Calculated properties

Within GGA-PBEsol, a (110)-oriented slab of PbSe (≈9 Å thick, Pb → Mg substitution at the outermost Pb sites) is found to have a mean nearest-neighbour (NN) spacing of 2.684 angstrom, a vertical height h between the lowest and highest atoms of 6.417 angstrom and a nearest-neighbor distance between a substituted site and the rest of the film of 2.519 angstrom. Within PBE+D3(BJ), a sheet of Bi2Sb2SeTe5 (Pm) (2 layers) is found to have a mean nearest-neighbour (NN) spacing of 3.028 angstrom, a vertical height h between the lowest and highest atoms of 17.50 angstrom and a mean interlayer distance of 10.04 angstrom. Within GGA-PBE, a (110)-oriented slab of HfCoSi (thickness t ≈ 8 Å (ordered-cell indices), Fe substitution at the outermost Co sites) is found to have a mean nearest-neighbour (NN) spacing of 2.399 angstrom, a vertical height h between the lowest and highest atoms of 6.133 angstrom and a nearest-neighbor distance between a substituted site and the rest of the film of 2.340 angstrom. The (10-10) surface of HfZr (R-3m) (6.3 Å film) was studied in GGA-PBEsol, where its mean nearest-neighbour (NN) spacing equals 2.963 angstrom, its film thickness (nucleus to nucleus) equals 5.112 angstrom and its shortest interatomic contact equals 2.923 angstrom. Within GGA-PBEsol, a (001) slab of iridarsenite (IrAs2) (P21/c, No. 14) (8.5-Å-thick slab) is found to have a mean nearest-neighbour (NN) spacing of 2.384 angstrom, a film thickness (nucleus to nucleus) of 6.579 angstrom and a shortest interatomic contact of 2.349 angstrom. The (001) surface of CoAl2 (I4/mmm) (12.4 Å film) was studied in GGA-PBEsol, where its mean nearest-neighbour (NN) spacing equals 2.475 angstrom, its film thickness (nucleus to nucleus) equals 10.84 angstrom and its shortest interatomic contact equals 2.464 angstrom. A sheet of WSSe (R3m) (2 layers) was studied in PBE+D3(BJ), where its mean nearest-neighbour (NN) spacing equals 2.454 angstrom, its vertical height h between the lowest and highest atoms equals 9.476 angstrom and its mean interlayer distance equals 6.213 angstrom. Within r2SCAN meta-GGA, the (100) BiCuSeO surface (P4/nmm, No. 129) (5.8-Å-thick slab) is found to have a mean nearest-neighbour (NN) spacing of 2.297 angstrom, a film thickness (nucleus to nucleus) of 4.417 angstrom and a shortest interatomic contact of 2.171 angstrom. The (11-20) surface of Mg2PCl (P-6m2) (6.7 Å film) was studied in GGA-PBEsol, where its mean nearest-neighbour (NN) spacing equals 2.531 angstrom, its film thickness (nucleus to nucleus) equals 4.734 angstrom and its shortest interatomic contact equals 2.445 angstrom. Within GGA-PBEsol, the (11-20) InGaAsBi surface (R3m, No. 160) (11.0-Å-thick slab) is found to have a mean nearest-neighbour (NN) spacing of 2.560 angstrom, a film thickness (nucleus to nucleus) of 9.509 angstrom and a shortest interatomic contact of 2.414 angstrom. Within GGA-PBEsol, the (111) L12 LaSn3 surface (13.7-Å-thick slab) is found to have a mean nearest-neighbour (NN) spacing of 3.268 angstrom, a film thickness (nucleus to nucleus) of 10.99 angstrom and a shortest interatomic contact of 3.227 angstrom. the (11-20) ferroelectric LiTaO3 surface (5.2-Å-thick slab) was studied in GGA-PBE, where its mean nearest-neighbour (NN) spacing equals 1.870 angstrom, its film thickness (nucleus to nucleus) equals 4.872 angstrom and its shortest interatomic contact equals 1.811 angstrom.